First-principles data

| formula | space group | method | elastic shear modulus [GPa] | Young modulus [GPa] |
|---|---|---|---|---|
| CoZr6As2 | P-62m | r²SCAN | 72 | 183 |
| AlZn2Sc3 | Cmmm | GGA-PBEsol | 44 | 111 |
| Bi2Cd2Ba3Sb2 | C2/m | r2SCAN+rVV10 | 20 | 50 |
| K2PtBr4 (potassium tetrabromoplatinate(II)) | P4/mmm | r²SCAN | 7 | 19 |
| IrScSb | Pnma | r²SCAN | 38 | 104 |
| CuV2O6 (copper metavanadate) | P-1 | r²SCAN | 30 | 73 |
| Hf(SO4)2 (hafnium sulfate) | Pnma | r²SCAN | 45 | 116 |
| SmCrO3 (samarium chromite) | Pnma | r2SCAN+U | 102 | 261 |
| LiScSi2 | Cmcm | r²SCAN | 40 | 95 |
| Fe4NdSb12 | Im-3 | r²SCAN | 60 | 143 |
| HfTi4Te10 | C2/m | r2SCAN+rVV10 | 21 | 50 |
| MgTa2N3 | P63/mcm | r²SCAN | 220.3 | 529 |
| rock-salt dysprosium phosphide | - | r2SCAN+rVV10 | 68 | 164 |
| ZrTiC | Imma | GGA-PBEsol | 78 | 198 |
| WTi4C5 | I4/m | r²SCAN | 221 | 530 |
| CuYS2 | Pnma | r²SCAN | 32 | 84 |